Computed values

When the band of the rock of NH2 bonded to N and Ru (mixed with the twist of NH2 bonded to N and Ru; one mode per cell) at the reacting site after the step O-Ru(EtCp)* + N2H4 → O-Ru(NHNH2)* + EtCpH (earlier: Ru(EtCp)(dmpd) binds at O-H and loses dmpd as Hdmpd; dmpd = 2,4-dimethylpentadienyl) on α-cristobalite SiO2(101) with 4.9 single silanols per nm² (1.6 nm² cell) is calculated with GGA-PBEsol (remark: such values missed their lab check in r2SCAN+rVV10; the product may have lower forms; less sure, as it couples to atoms that were held), the harmonic wavenumber is 641 cm-1.